Computed values

crystal & symmetry & case & theory & result & lab value \\
\hline
Fe$_{2}$MnPd & Fm$\bar{3}$m & - & PBEsol & mass density 9.160 g/cm³ & - \\
ZnAl$_{2}$Se$_{4}$ & R3m & - & r2SCAN+D3(BJ) & mass density 4.569 g/cm³; mean nearest-neighbor separation 2.414 Å; a-axis length 3.825 Å; c lattice constant 37.46 Å; first-shell ⟨d⟩ at the Al site 2.516 Å & ZnAl2Se4 (chalcopyrite type, I-4): density 4.37 g/cm³ \\
CdTiTeO6 & P-31c & - & r2SCAN & mass density 5.730 g/cm³; mean nearest-neighbor separation 1.976 Å; a-axis length 5.168 Å; c lattice constant 9.620 Å & - \\
antiperovskite Ba3SnO & Pm-3m & -1.5% biaxial strain in the (001) plane & r2SCAN & mass density 5.669 g/cm³; mean nearest-neighbor separation 2.929 Å; min. O–1NN distance 2.692 Å; distance from oxygen to the furthest atom in its first coordination sphere 2.762 Å; perpendicular strain ε$_{⊥}$ along the (001) normal 1.031 % & - \\
Rb$_{2}$O & I4$_{1}$/amd & - & r2SCAN & mass density 3.671 g/cm³; mean nearest-neighbor separation 2.748 Å; a-axis length 9.279 Å; c lattice constant 3.928 Å; average of the 2 shortest interatomic distances from the Rb site 2.748 Å & Rb2O (fluorite, Fm-3m): density 4.05 g/cm³ (X-ray) \\
V$_{5}$Se$_{4}$ & I4/m & - & PBEsol & mass density 6.867 g/cm³; mean nearest-neighbor separation 2.456 Å; a-axis length 9.191 Å; c lattice constant 3.267 Å; first-shell ⟨d⟩ at the V site 2.764 Å & - \\
CaCrF6 & R-3m & - & r2SCAN & mass density 3.701 g/cm³; mean nearest-neighbor separation 1.915 Å; a-axis length 6.909 Å; c lattice constant 6.709 Å; average of the 12 shortest interatomic distances from the Ca site 2.607 Å & - \\
Lu$_{6}$O$_{3}$N$_{2}$ & C2/m & - & r2SCAN & mass density 11.93 g/cm³; mean nearest-neighbor separation 2.305 Å; a-axis length 5.775 Å; cell length b 9.981 Å; c lattice constant 5.765 Å; β (conventional cell) 109.4 deg & - \\
Al$_{4}$GaAs$_{5}$ & I$\bar{4}$ & - & r2SCAN & mass density 4.014 g/cm³; mean nearest-neighbor separation 2.456 Å; a-axis length 8.973 Å; c lattice constant 5.675 Å; average of the 4 shortest interatomic distances from the Al site 2.457 Å & - \\
cubic KNbO$_{3}$ & - & under uniaxial strain of +3% in the [001] direction & HSE06 & mass density 4.646 g/cm³; mean nearest-neighbor separation 2.159 Å; min. K–1NN distance 2.801 Å; distance from potassium to the furthest atom in its first coordination sphere 2.850 Å; ⟨ε$_{⊥}$⟩ -0.472 % & unstrained KNbO3 (cubic perovskite, Pm-3m): density 4.634 g/cm³ (calculated from crystal structure) \\
Sb$_{4}$SSe$_{5}$ & C2/m & - & r2SCAN & mass density 5.208 g/cm³; mean nearest-neighbor separation 2.651 Å; a-axis length 18.40 Å; cell length b 4.050 Å; c lattice constant 7.961 Å; β (conventional cell) 100.8 deg & - \\
Ba2CoNi3P8 & P-4m2 & - & r2SCAN & mass density 5.166 g/cm³; mean nearest-neighbor separation 2.341 Å; a-axis length 6.526 Å; c lattice constant 5.717 Å; average of the 4 shortest interatomic distances from the Co site 2.166 Å & - \\
NiCu2 & Cmmm & - & r2SCAN & mass density 9.291 g/cm³; mean nearest-neighbor separation 2.484 Å; a-axis length 3.562 Å; cell length b 10.59 Å; c lattice constant 3.521 Å; average of the 12 shortest interatomic distances from the Cu site 2.503 Å & - \\
Sc$_{2}$IrNi$_{2}$Pt & P1 & - & r2SCAN & mass density 10.87 g/cm³; mean nearest-neighbor separation 2.572 Å; a-axis length 4.928 Å; cell length b 5.041 Å; c lattice constant 8.636 Å & - \\
CsGeF$_{3}$ & R3c & - & r2SCAN & mass density 4.062 g/cm³; mean nearest-neighbor separation 2.107 Å; a-axis length 6.970 Å; c lattice constant 15.30 Å; average of the 6 shortest interatomic distances from the Ge site 2.435 Å & - \\
HgGeH$_{6}$ & Fm$\bar{3}$m & - & PBEsol & mass density 4.842 g/cm³; mean nearest-neighbor separation 1.749 Å; a-axis length 7.263 Å; average of the 6 shortest interatomic distances from the Hg site 1.905 Å & - \\